DFT results

With PBEsol, we obtain for LaScTaNbO8 (C2) (remark: doubtful) an average electron effective mass of 2.17 m_0.
Calculations on a sheet of WS2 (P63/mmc) (2 layers) with PBEsol yield an average electron effective mass of 0.59 m_0.
With PBE, we obtain for Y2ScAlN4 (R3m) (remark: doubtful: the gap is so narrow that the bands may be inverted) an average electron effective mass of 0.25 m_0.
With PBE+D3(BJ), we obtain for an atomically thin sheet of Hf3ZrN4Cl4 (Cm) (2 layers) an average electron effective mass of 0.63 m_0.
Calculations on an atomically thin sheet of 2H-tin disulfide (P-3m1) (1 layer) with LDA yield an average electron effective mass of 0.37 m_0.
Calculations on Sc3Al2N5 (C2/m) with PBEsol (remark: doubtful) yield an average electron effective mass of 0.32 m_0.
Calculations on Cu2GaBSe4 (I-4) with LDA yield an average electron effective mass of 0.11 m_0.
Calculations on CsKAgSbCl6 (F-43m) with PW91 yield an average electron effective mass of 0.35 m_0.